DFT results

HoCo2Si2 (I4/mmm), (001)-oriented surface, outermost layer Ho, subsurface Si
functional: r2SCAN
work function φ: 2.9 eV

DyNbO$_4$ (I4$_1$/a, no. 88), fluorine-on-oxygen substitution
functional: HSE06
remark: 4f levels left out
(+/0) donor level above the valence band: 3.98 eV
(+/0) donor level below the conduction band: 1.48 eV

PtS (P4$_2$/m, no. 84), interstitial sulfur
functional: HSE06
(+/0) donor level above the valence band: 0.66 eV
(+/0) donor level below the conduction band: 0.59 eV

NbRu$_2$Ir(111) surface (P4/mmm, no. 123), NbRu$_2$Ir-terminated, with NbRu$_2$Ir beneath
functional: r2SCAN
directionally averaged tensile surface stress: 2.1 N/m